First-principles data

Q: What does HISS give for interstitial H near the interface of HfO2/SiO2 on Si0.75Ge0.25(001) strained to Si (3.7 Å into the Si0.75Ge0.25 from interface 1, the upper (001) face of Si0.75Ge0.25 against SiO2, bonded to 2 Si at charge +1, bonded to 1 Si at charge -1) (remark: one site in one model; shallow levels aren't counted)?
A: The thermodynamically stable charge state for EF at the Si0.75Ge0.25 valence band maximum is 1 e and the thermodynamically stable charge state at EF = E_CBM in Si0.75Ge0.25 is -1 e.